According to EAM (force field), the (100) face of Fe₃PtNi₂ intermetallic (Cmmm) (film thickness 7.3 Å) has a surface energy of 2.11 J/m².